DFT results

formula  space group  case  method  result
ordered Hf0.75Ti0.25Si2  C222, No. 21  +3% biaxial strain in the (001) plane  PBE  volume 16.5 Å³ per atom
AgCu5Sn6  P-3m1, No. 164  -  AM05  DOS near EF (about ±0.4 eV) 0.325 states/eV per atom
β-MnO2  P42/mnm, No. 136  -1.5% biaxial strain in the (001) plane, other dimensions held  LDA+U  magnetic moment 0.00 Bohr magnetons per atom
Ti2Ru4AgAl3  P4mm, No. 99  -  PBEsol  ρ_calc 8.069 g/cm3; average nearest-neighbor distance ⟨dNN⟩ 2.585 Å; lattice parameter a 3.039 Å; unit-cell parameter c 15.35 Å; Ag-site bond length averaged over the 14 nearest neighbours 2.942 Å